Ta2Ni4Al3Ge3 (I4/mmm); HSE06; E$_f$ -0.36 eV/atom